Relaxed structures from a DFT study of the gas-phase protolysis Pt(CH3)3Cp + HBr → Pt(CH3)2CpBr + CH4

They can include metastable forms and fragments. Learned potentials proposed many of the starting structures.

A free molecule (1 Br, 7 C, 11 H and 1 Pt atoms, singlet), relaxed in ωB97X-D3(BJ):
20
pbc="F F F"
Pt 0.012 -0.313 0.333
Br 0.342 -1.726 2.289
C -1.986 -0.774 0.391
H -2.135 -1.824 0.67
H -2.439 -0.581 -0.593
H -2.455 -0.135 1.153
C 0.13 -1.992 -0.839
H 1.196 -2.237 -0.958
H -0.374 -2.839 -0.359
H -0.324 -1.796 -1.822
C 0.733 1.764 1.134
H 0.683 2.04 2.187
C -0.275 1.957 0.174
H -1.253 2.405 0.349
C 0.166 1.356 -1.066
H -0.363 1.388 -2.017
C 1.531 0.919 -0.866
H 2.161 0.444 -1.618
C 1.859 1.117 0.485
H 2.789 0.828 0.973

An intermediate (1 Br, 8 C, 15 H and 1 Pt atoms, singlet), relaxed in ωB97X-D3(BJ):
25
pbc="F F F"
Pt 0.002 0.049 -0.102
C 1.164 0.732 1.99
H 2.09 1.201 1.643
H 1.305 0.265 2.976
H 0.343 1.455 2.059
C 0.724 1.851 -0.774
H 1.803 1.942 -0.6
H 0.531 1.954 -1.852
H 0.199 2.652 -0.231
C 1.719 -0.684 -0.966
H 1.73 -1.753 -0.717
H 2.594 -0.198 -0.516
H 1.707 -0.501 -2.05
C -1.798 -1.411 0.471
H -1.71 -2.102 1.31
C -2.287 -0.034 0.533
H -2.707 0.444 1.419
C -2.129 0.55 -0.721
H -2.384 1.571 -1.005
C -1.41 -0.413 -1.563
H -1.2 -0.287 -2.625
C -1.35 -1.67 -0.82
H -0.881 -2.595 -1.152
Br 0.939 -2.729 1.82
H 1.005 -0.289 1.474
